Simulation summary

orthorhombic RbSrBi intermetallic [Pnma] was studied in r²SCAN+rVV10, where its lattice thermal conductivity along the least conductive direction at 300 K (BTE, r2SCAN) equals 0.69 W/m-K, its fraction of the phonon thermal conductivity carried by interband tunneling at 300 K (r2SCAN BTE) equals 7 %, its average phonon linewidth-to-frequency ratio at 300 K from the Boltzmann transport equation with r2SCAN equals 1.7 %, its ratio of κL in the most conductive direction to that in the least conductive at 300 K (Boltzmann transport, r²SCAN) equals 1.75, its phonon mean free path at 50% cumulative lattice thermal conductivity at 300 K (BTE, r2SCAN) equals 22.2 nm and its Tr(κL)/3 of the isotopically pure material at 300 K (BTE, r2SCAN functional) equals 0.97 W/m-K.